DFT results

Q: What does r2SCAN give for MnIrB2 in Amm2?
A: The computed band gap is 0.00 eV.